First-principles data

Formula  Case  Theory  Remark  Result  experiment
Fm-3m Pd(110) on Pmc21 InGaN2(100) [wurtzite (11-20)]  -  r2SCAN+rVV10 with HSE06 band edges  this method failed a lab check: a barrier's change between two metals on one substrate  n-type Schottky barrier height 0.46 eV; p-type Schottky barrier height 1.14 eV  -
I4/mmm WSi2(110) on P-3m1 CaMg2N2(0001)  -  r2SCAN+rVV10 with HSE06 band edges  this method failed a lab check: a barrier's change between two metals on one substrate  n-type Schottky barrier height 2.36 eV; p-type Schottky barrier height 0.95 eV  -
ytterbium contact on InAlAs<sub>2</sub> (001)  -  r2SCAN with HSE06 band edges  this method failed a lab check: a barrier's change between two contacts on one III–V crystal; this method failed a lab check: a barrier's change between two nitrides or other such compounds on Si or Ge  n-type Schottky barrier height 0.26 eV; p-type Schottky barrier height 1.10 eV  -
ruthenium dioxide contact on gallium nitride (10-10)  -  r2SCAN with HSE06 band edges  this method failed its lab check  n-type Schottky barrier height 1.73 eV; p-type Schottky barrier height 1.43 eV  -
P-62m Pd2Si(10-10) on Fm-3m ZrO2(111)  -  r2SCAN+rVV10 with HSE06 band edges  this method failed a lab check: a barrier's change between two metals on one substrate  n-type Schottky barrier height 0.84 eV; p-type Schottky barrier height 4.16 eV  -
Si→Sn substitution at the NiSi(100)/Si(111) junction interface  1.3×10¹⁴ cm⁻²  HSE06 hybrid DFT  an idealized interface; the same calculation in r2SCAN failed its lab check  Schottky barrier height for electrons 0.40 eV; p-type SBH 0.75 eV  -
interface between platinum (001) and hafnium oxide (−111) (baddeleyite structure)  -  r2SCAN+rVV10 with HSE06 band edges  -  n-type Schottky barrier height 2.78 eV  Pt on HfO2: Schottky barrier for electrons 3.3 eV (film, from band gap minus valence band offset, XPS)
VPt3 on 3C-SiC(001)  -  r2SCAN with HSE06 band edges  this method failed its lab check  n-type Schottky barrier height 0.84 eV; p-type Schottky barrier height 1.38 eV  -
calcium contact on Cd<sub>2</sub>SeTe (001)  -  r2SCAN with HSE06 band edges  this method failed a lab check: a barrier's change between two contacts on one III–V crystal; this method failed a lab check: a barrier's change between two nitrides or other such compounds on Si or Ge  n-type Schottky barrier height -0.37 eV; p-type Schottky barrier height 1.47 eV  -
Ccce AuSn<sub>4</sub> (001)/I4<sub>1</sub>/amd terbium phosphate (110) stack  -  r2SCAN+rVV10 with HSE06 band edges  this method failed a lab check: a barrier's change between two metals on one substrate; 4f levels left out  n-type Schottky barrier height 2.96 eV; p-type Schottky barrier height 4.95 eV  -
PdH on AlGaN2(000-1)  -  r2SCAN with HSE06 band edges  this method failed its lab check  n-type Schottky barrier height 1.40 eV; p-type Schottky barrier height 2.78 eV  -
P63/mmc Nb4AlC3(0001) on Pnma GeSe(100)  -  r2SCAN+rVV10 with HSE06 band edges  this method failed a lab check: a barrier's change between two metals on one substrate  n-type Schottky barrier height 0.21 eV; p-type Schottky barrier height 1.12 eV  -
P6<sub>3</sub>mc Ru<sub>7</sub>B<sub>3</sub> (0001)/P6<sub>3</sub>/mmc boron nitride (0001) stack  -  r2SCAN+rVV10 with HSE06 band edges  this method failed a lab check: a barrier's change between two metals on one substrate  n-type Schottky barrier height 2.51 eV; p-type Schottky barrier height 3.01 eV  -
Fm-3m silver (111)/P-1 magnesium pyrovanadate (010) stack  -  r2SCAN+rVV10 with HSE06 band edges  this method failed a lab check: a barrier's change between two metals on one substrate  n-type Schottky barrier height 0.51 eV; p-type Schottky barrier height 3.71 eV  -
strontium contact on cadmium selenide (10-10)  -  r2SCAN with HSE06 band edges  this method failed a lab check: a barrier's change between two contacts on one III–V crystal; this method failed a lab check: a barrier's change between two nitrides or other such compounds on Si or Ge  n-type Schottky barrier height -0.43 eV; p-type Schottky barrier height 1.85 eV  -
Pm-3m TmMg (100)/Cmc2<sub>1</sub> potassium trisulfide (010) stack  -  r2SCAN+rVV10 with HSE06 band edges  this method failed a lab check: a barrier's change between two metals on one substrate; 4f levels left out  n-type Schottky barrier height 1.18 eV; p-type Schottky barrier height 1.19 eV  -